DFT results

formula  symmetry  functional  λ_ep⟨(ħω)²⟩ with the r²SCAN functional [meV²]  ω_log (r2SCAN) [meV]
orthorhombic Bi2Ti  Fddd, #70  r2SCAN  89  11.5
rhombohedral PY2  R-3m, #166  r2SCAN  106  13.7